Calculated properties

Compound, System, Theory, "Diagonal component of the isotropic elastic dipole tensor, P_11 = P_22 = P_33 (charge state -1, E_F at VBM, positive for lattice expansion) [eV]"
elemental silicon, "F interstitial defect, most stable geometry for each charge state", DD-r2SCAN, 3.5